| formula | system | method | remark | lower bound on log10 of the TiSi2(001):HfO2 uptake-rate ratio at 150 °C | upper limit of the common logarithm of the ratio of the uptake rate on the (001) surface of TiSi2 to that on HfO2 at 150 °C |
|---|---|---|---|---|---|
| bare (001) face of TiSi2 in the C54 structure versus a-HfO2 with an areal OH density of 6.7 nm⁻² | initial uptake of tetrakis(dimethylamido)hafnium after the inhibitor acetylacetone (enol) (100 Pa; a layer with a one-molecule gap in each cell wherever it stays), precursor pressure at the surface 10 Pa | transition-state theory on rev-vdW-DF2//r2SCAN+rVV10 (no better than guessing on published processes) | this method missed its lab check on sticking probabilities; first steps on ideal surfaces, not a film's selectivity; one patch of a glass that a learned potential made; the limits are for a further step that takes 1 s or no time; the slab has a lower form; this approach missed its lab check on selectivity; uptake on HfO2 is rough; uptake on TiSi2(001) may be too low | 10.9 | 20.4 |